{"formula": "IrRhZnGa", "sg": "F-43m", "case": "(110) surface, 4.2 Å film", "xc": "r²SCAN", "density of states within about 0.2 eV of the Fermi level [states/eV per atom]": 0.815}
{"formula": "(110) B2 CaPd surface", "case": "12.3 Å film", "xc": "PBEsol", "remark": "doubtful", "density of states within about 0.2 eV of the Fermi level [states/eV per atom]": 0.366}